Calculated properties

C49 zirconium disilicide, (100)-oriented surface, 5.5 Å film by DFT-HSE06 (remark: doubtful: it includes the strain energy of another functional's geometry) -> E_surf 2.21 J/m2
tetragonal NbNiSi (P4/nmm), (100)-oriented surface, 7.1 Å film by r2SCAN+rVV10 -> E_surf 3.15 J/m2
MoCo2, (001) film, about 8 Å thick ({0001} on the underlying hexagonal axes) by HISS -> near-Fermi-level density of states (DOS, window half-width ≈ 0.2 eV) 0.424 states/eV per atom, DOS spin polarization near EF -4.22 %, highest spin magnetic moment among all atomic sites 1.913 Bohr magnetons
cubic Fr2NaAlCl6 (Fm-3m) by DFT-r2SCAN -> electron effective mass m* 0.44 m₀